Calculated properties

We ran r²SCAN on La₃RuN₄S (Pnma) and found that its crystallographic density Dx is 6.47 g/cc, its energy above the convex hull of competing phases is 124 meV atom⁻¹ and its atomization energy per atom is 5.72 eV/atom. We ran r²SCAN on the (111) surface of Ca6CBi2 (Fm-3m) and found that its surface energy is 0.7 J/m². When BaSnIr₂O₆ (C2/m) is calculated with r2SCAN, harmonic, the r2SCAN wavenumber of the lowest Γ-point optical phonon (negative when imaginary) is 49 1/cm, the max. phonon frequency at q = 0 (r2SCAN, without NAC) is 561 1/cm, the r2SCAN minimum phonon frequency ω_min over cell-doubling modes (< 0 if imaginary) is 26 1/cm, the wavenumber of the largest imaginary mode at the r²SCAN level (written as negative, 0 if absent) is 0 1/cm, the phonon cutoff frequency from r2SCAN is 601 1/cm and the average phonon frequency ⟨ω⟩ calculated with r2SCAN is 351 1/cm. When TbBO3 (C2/c) is calculated with r²SCAN, the bulk modulus B0 is 180 GPa. We ran r²SCAN on the (110) facet of Fe₃Ni (Pm3̄n) and found that its surface energy is 2.4 J/m². We ran r2SCAN+U on Li₂CrO₃ (Fddd) and found that its crystallographic density Dx is 3.78 g/cc and its energy above the convex hull of competing phases is 18 meV atom⁻¹. We ran r²SCAN on Li₂Cu₅S₅ (R3̄m) and found that its spectral width of the transparent region above the lowest plasmon frequency is 0.28 eV, its spectral bandwidth of optical hyperbolicity is 0.54 eV, its chroma is 9, its lightness index L* is 48, its color coordinate a* is -7 and its colour coordinate b* is -5. We ran phonons alone in r2SCAN, at 300 K on TiTaC₂ (I4₁/amd) and found that its electronic mean free path ℓ at T = 300 K calculated with r²SCAN is 6.2 nm. We ran r2SCAN+rVV10 on CsGa₂Al₂Sb₃Te₂ (P4̄m2) and found that its shear modulus G is 24 GPa and its Young's modulus is 60 GPa. When Cd₂Sn₃O₈ (C2/m) is calculated with HSE, the calculated energy gap is 2.9 eV. When Nd₂Be₂O₅ (C2/c) is calculated with r²SCAN, the volume per atom is 11 Å³ per atom. When CaOs₄B₄ (P4₂/n) is calculated with Meep, on r2SCAN, the dense-line contrast of the mask is 95.6 % and the reticle-induced offset in best focus between two pitches is 5.9 nm. When SnBi₂Sb₂ (P3m1) is calculated with r2SCAN+rVV10, from the Fermi surface, the mean plasma frequency is 3.17 eV. When AlSiCN (Pmn2₁) (temperature: 300, grain: 20) is calculated with Boltzmann equation in r2SCAN, the directionally averaged lattice thermal conductivity κL at 300 K from the r2SCAN phonon BTE is 255.10 W/m-K, the minimum principal component of κph(300 K) from the BTE at the r²SCAN level is 235.01 W/m-K, the r2SCAN Boltzmann-transport lattice thermal conductivity anisotropy (highest/lowest direction) at 300 K is 1.25, the average phonon linewidth-to-frequency ratio at 300 K from the Boltzmann transport equation with r2SCAN is 0.18 %, the proportion of κL due to wave-like phonon tunnelling at 300 K (Boltzmann equation, r2SCAN) is 0.05 % and the mean phonon thermal conductivity κph at 300 K and 20 nm grain size calculated with the r2SCAN functional is 27.5 W/m-K. When Re₃CO (P3̄m1) is calculated with Meep, on r2SCAN, the wire-grid PER at 365 nm is 47.2 dB and the wire-grid polarizer transmittance at 365 nm is 57 %. When PbSnSbO6 (P312) is calculated with r²SCAN, the smallest principal plasma frequency is 2.47 eV, the ħω_p (largest principal component) is 2.99 eV, the Drude plasma frequency for E ∥ a is 2.47 eV, the plasma energy along the b direction is 2.47 eV, the plasma frequency ωp along c is 2.99 eV and the rms Fermi velocity is 3.82 10⁵ m/s. When Nb₆Si₅ (Ibam) is calculated with G0W0 from r2SCAN, the inelastic lifetime τ of 2 eV electrons in the G0W0 approximation is 6.7 fs, the hot-electron inelastic mean free path at 2 eV calculated with G0W0 is 1.6 nm, the hot-electron inelastic mean free path at 5 eV calculated with G0W0 is 0.5 nm, the τh at 2 eV (G₀W₀) is 9.6 fs and the hot-hole inelastic mean free path λh at 2 eV from one-shot GW is 1.7 nm. We ran optB86b-vdW on TiHg₂ (P3̄m1) and found that its volume per atom is 20 Å³ per atom. When Pb2CoTeO6 (P21/c) is calculated with r2SCAN+U, the E_form is -1.3 eV/atom. When Mg₂CdCl₆ (C2/m) is calculated with HSE06+D3, the E_form is -1.8 eV/atom. We ran GGA-PBEsol on LiMg₄Pd₄GeSb₃ (R3m) and found that its E_form is -0.6 eV/atom. We ran r2SCAN+rVV10 on the (211) facet of HfTa₂Sb (P4₂/mmc) and found that its vacuum work function is 3.8 eV. When InGeAsS (P3m1) is calculated with r2SCAN+rVV10, the shear modulus G is 21 GPa and the Young's modulus is 51 GPa. When Cu₂Au₂SiSe₄ (I222) is calculated with r2SCAN+D4, the magnetic moment per atom is 0.0 μB/atom. When the (110) facet of CdSb₂O₄ (P4₂/mbc) is calculated with r²SCAN, the ionisation energy is 6.3 eV. We ran r2SCAN+U+rVV10 on RbFeSiO₄ (P2₁) and found that its highest magnetic moment on any atom is 3.81 μ_B, its magnetization is 0.00 T and its energy gain of the FM state over the most stable alternative spin configuration is -7 meV per magnetic atom. We ran r2SCAN+rVV10 on the (101̄1) facet of CdIn (P6₃/mmc) and found that its vacuum work function is 4.1 eV. We ran HSE on ZnIn₃As₃Te (R3m) and found that its calculated lowest direct bandgap is 0.77 eV. When Cs2Sr2SbAsO6 (P21) is calculated with r²SCAN, the magnetic moment per atom is 0.0 μB/atom. We ran r²SCAN on Pr₃Os (Pnma) (remark: 4f moments left out) and found that its magnetic moment per atom is 0.0 μB/atom. We ran r²SCAN on fluorite-type PtSn₂ and found that its 300 K resistivity of 8-nm-wide square nanowires calculated with the r²SCAN functional is 23.0 μΩ cm. We ran anisotropic Eliashberg theory in r2SCAN on Cu₁₄GaGe (Amm2) and found that its anisotropic Migdal–Eliashberg critical temperature Tc calculated with r²SCAN is 0.0 K.